Computed values

* AlB2-type TiB2 in P6/mmm, at 4.5 GPa: DFT (PBE) product of resistivity and electron mean free path along the c direction 28.49 10⁻¹⁶ Ω m²